[DFT-HSE06] interstitial H in amorphous In-Sn oxide (In:Sn = 5:1), 155-atom sample no. 3 (remark: a learned potential made the glass; not checked against measurements; the RPA puts such levels lower in energy): energy below the CB edge at which the formation energies of the most stable +1 site and the most stable -1 site cross (hydride only for charge -1) = -1.39 eV, defect level +1/-1 below E_C (positive = below the CBM), with each charge state at its minimum-energy site = -0.85 eV
[HSE06 (relaxed in HSE06)] oxygen vacancy in amorphous Ga–Sn–O (Ga:Sn = 1:1), mean over sites (remark: a learned potential made the glass; not checked against measurements; the RPA puts such levels lower in energy; some of its traps are shallow in r2SCAN, and may ionise in a larger cell; at some sites another trap is over 1 eV lower): charge-state transition level (0/2+) under the CBM = 0.00 eV, (+2/0) charge transition level below the conduction band minimum, after any downhill hop in each charge state = -0.10 eV, depth of the +2/0 charge-transition level below the conduction-band minimum, same site for both charge states = 0.22 eV
[HSE06 (relaxed in HSE06)] N on O's site in amorphous Ga-Zn oxide (Ga:Zn = 2:1), at an O site originally bonded to Ga at 1.83 Å, Ga at 1.84 Å, Zn at 2.02 Å (remark: a learned potential made the glass; not checked against measurements, and a related check on crystals missed; the RPA puts such levels lower in energy; one site in one model): charge-state transition level (-/+) under the CBM = 1.36 eV
[HISS] chlorine substituting for oxygen in amorphous indium gallium zinc oxide (In:Ga:Zn = 3:1:1), at an O site originally bonded to In at 2.06 Å, In at 2.06 Å, In at 2.17 Å (remark: a learned potential made the glass; not checked against measurements; one site in one model; one of its charges may have a lower form; includes a lasting rearrangement of the glass): charge-state transition level (-/+) under the CBM = -0.53 eV